Simulation summary

chalcopyrite BeGeP2, temperature: 600 K by r²SCAN => lattice thermal conductivity along the a axis 30 W/mK, lattice thermal conductivity along the b axis 30 W/mK, lattice thermal conductivity κ_l in the c direction 32 W/mK
monoclinic Cr3TlS5 (space group C2/m), temperature: 300 K by r²SCAN => lattice thermal conductivity 3.0 W/mK, phonon thermal conductivity of the isotopically pure crystal 3.0 W/mK, κ_L at 100 nm grain size 2.7 W/mK, lattice component of thermal diffusivity 1.5 mm²/s, heat capacity at constant volume (C_v) 1.93 MJ/(m³ K), mode-heat-capacity-weighted average anharmonic linewidth as a percentage of frequency 2.6
monoclinic AgSiF5 (space group C2/c), temperature: 300 K by r²SCAN => lattice thermal conductivity along the a axis 2.3 W/mK, lattice thermal conductivity along the b axis 0.56 W/mK, lattice thermal conductivity κ_l in the c direction 1.1 W/mK
monoclinic MgNa2SiO4 (space group Pc), temperature: 600 K by r²SCAN => lattice thermal conductivity along the a axis 3.1 W/mK, lattice thermal conductivity along the b axis 2.7 W/mK, lattice thermal conductivity κ_l in the c direction 3.5 W/mK